[r2SCAN+rVV10] RbYbS2 (R-3m): Yb 5d partial density of states at the Fermi level per eV per Yb atom = 0.007, Yb 4f partial density of states at the Fermi level per eV per Yb atom = 1.32, S 3p partial density of states at the Fermi level per eV per S atom = 0.23
[r2SCAN meta-GGA] Zr4ZnC2S (P-6m2): Zr 4d partial density of states at the Fermi level per eV per Zr atom = 0.81, Zn 3d partial density of states at the Fermi level per eV per Zn atom = 0.018, C 2p partial density of states at the Fermi level per eV per C atom = 0.13, S 3p partial density of states at the Fermi level per eV per S atom = 0.044